DFT results

[HISS] (100)-oriented RbCuCl3 surface (I4/mmm, tetragonal), 6.8 Å film (remark: doubtful: it includes the strain energy of another functional's geometry): surface energy = 0.1 J/m²